Calculated properties

1. antipolar orthorhombic ZrO2 (Pbca) with 3.12 cat.% Y, 3.12 cat.% Sc and charge-compensating oxygen vacancies (1.56% of O sites), stress-free, one quasi-random Zr30YScO63 cell: r2SCAN+rVV10 effective coordination of Y atoms 6.8, average bond length of Y 2.266 Å, effective coordination of Zr atoms 6.8, average bond length of Zr 2.147 Å, effective coordination of Sc atoms 5.9, average bond length of Sc 2.119 Å
2. Y,Ti-codoped polar orthorhombic (Pca2_1) ZrO2 with Y on 12.5% and Ti on 6.25% of the cation sites and compensating vacancies on 3.12% of the O sites, stress-free, one quasi-random Zr26Y4Ti2O62 cell: r2SCAN+rVV10 (remark: the polar phase is strongly distorted) effective coordination of Y atoms 6.9, average bond length of Y 2.287 Å, effective coordination of Zr atoms 6.6, average bond length of Zr 2.143 Å, effective coordination of Ti atoms 5.3, average bond length of Ti 1.955 Å
3. monoclinic (P21/c) Hf0.5Zr0.5O2 with Y on 6.25% of the cation sites, Ge on 3.12% of the cation sites and compensating vacancies on 1.56% of the O sites, stress-free, one quasi-random Zr15Hf14Y2GeO63 cell: r2SCAN+rVV10 effective coordination of Y atoms 6.6, average bond length of Y 2.256 Å, effective coordination of Hf atoms 6.6, average bond length of Hf 2.122 Å, effective coordination of Zr atoms 6.6, average bond length of Zr 2.138 Å
4. Y-doped tetragonal (P42/nmc) Hf0.5Zr0.5O2 with Y on 6.25% of cation sites and compensating vacancies on 1.56% of O sites, clamped to the polar phase's (001) plane at -2% biaxial strain, in its own lowest orientation, one quasi-random Hf15Zr15Y2O63 cell: r2SCAN+rVV10 effective coordination of Y atoms 7.8, average bond length of Y 2.301 Å, effective coordination of Hf atoms 6.7, average bond length of Hf 2.127 Å, effective coordination of Zr atoms 7.0, average bond length of Zr 2.154 Å